DFT results

single W adatom on W(110), with half a layer of O in threefold hollows (2×1), not restricted to non-reactive adsorption by DFT (PBEsol) (remark: the same calculation in r2SCAN+rVV10 missed its lab check; it reacts with the surface, and a lower structure may well be missing) -> energy gain on adsorption of an isolated atom, E(slab) + E(free atom) − E(adatom/slab) 6.67 eV
clean Cu(111), reaction C8H17S* → C8H17* + S* at a full inhibitor layer of 1-octanethiol (bound by OctSH → C8H17S* + ½ H2; 6.1 per nm²), supercell area of 1.48 nm² by transition-state theory on rev-vdW-DF2//r2SCAN+rVV10 (remark: r2SCAN+rVV10 missed its lab check on layers' densities and losses; the product can fall back, so it assumes a further step that takes 1 s; the products may lie far above their lowest places) -> log10(net TOF / s⁻¹) at 150 °C, without competing reactions -15.7, log10(net TOF / s⁻¹) at 250 °C, without competing reactions -12.7, log10(net TOF / s⁻¹) at 350 °C, without competing reactions -10.7, log10(net TOF / s⁻¹) at 450 °C, without competing reactions -9.2
alpha-quartz SiO2 (P3_221, trigonal), Ge_Si–Al_Si pair, charge 0, spin 1/2, about C1 symmetry, nucleus: Si with 4 O at 1.59 to 1.62 Å, 3.5 Å from the atom with the most spin by PBEsol on HSE06 geometries (remark: HSE06, which gave the structure, may spread the hole too far) -> local spin population from Voronoi analysis -0.001 electrons
Y/Nb-substituted SrTiO3 in the perovskite structure (1 Ti-site Y and 1 Ti-site Nb per 8 f.u.), most stable configuration found, fully relaxed, P1 symmetry, pseudocubic a ≤ b ≤ c by r2SCAN+rVV10 (remark: not checked against measurements; omits the quantum motion that keeps real SrTiO3 non-polar; includes local shifts around the defects) -> average a-axis polar displacement of titanium atoms 0.122 angstrom, b component of the average Ti polar displacement 0.083 angstrom, average polar shift of Ti in the c direction 0.091 angstrom